crystal, space group, case, theory, magnetization M [μ_B/atom]
FeCoP, Pnma, -, MS2, 0.69
tetragonal Sr2RuCrO6, "I4/m, no. 87", -, DFT (r2SCAN), 0.00
Co3Pd, C2/m, on the lattice of Co3Cu, DFT (PBEsol), 1.34
trigonal Co3Cu4Pt, "P3m1, no. 156", "+2.4% biaxial strain in the (0001) plane, other dimensions held", DFT (PBEsol), 0.62
monoclinic FeZnAsCl, "Cm, no. 8", +2.4% biaxial strain in the (001) plane, PBE+D3(BJ), 0.00
monoclinic TiCu3O4, "P2/m, no. 10", at 1.5 GPa, LAK, 0.12
monoclinic KLiMn3O6, "C2, no. 5", at 4 GPa, DFT (PBEsol), 0.27
NiAs-type CrSb, P63/mmc, -, DFT (LDA), 1.28